Simulation summary

According to rev-vdW-DF2//r2SCAN+rVV10, initially adsorbate-free anatase TiO2(001) with 3.1 × 10¹⁴ O atoms/cm² replaced, 2 Br for each O (1.28 nm² surface cell) (remark: a rebuilt layer, which a real surface needn't reach; the starting surface has a lower form) has a vacuum level shift relative to the unmodified surface, referenced to the electrostatic potential deep in the slab of 1.03 eV.
At the HSE06//r2SCAN+rVV10 level, Cl-substituted α-quartz SiO2(0001) (1.4 O nm⁻² removed from the clean siloxane surface, 2 Cl added per O removed) (1.44 nm² surface cell) (remark: a rebuilt layer, which a real surface needn't reach) shows a vacuum level shift relative to the unmodified surface, referenced to the electrostatic potential deep in the slab of 0.01 eV.
At the r2SCAN+rVV10 level, a rearranged form of amorphous InGaZnO4 with OH, after adsorbing 5.2 HCl per nm² (1.16 nm² cell) (remark: a rebuilt layer, which a real surface needn't reach; one patch of a glass that a learned potential made) shows a vacuum level shift relative to the unmodified surface, referenced to the electrostatic potential deep in the slab of 1.16 eV.
According to r2SCAN+rVV10, HF-modified GaN(0001) (1.9 HF adsorbed per nm², top Ga initially 75% OH-capped and 25% H2O-capped) (1.05 nm² surface cell) (remark: a rebuilt layer, which a real surface needn't reach; the polar slab has an unscreened field; the starting surface has a lower form) has a vacuum level shift relative to the unmodified surface, referenced to the electrostatic potential deep in the slab of 0.18 eV.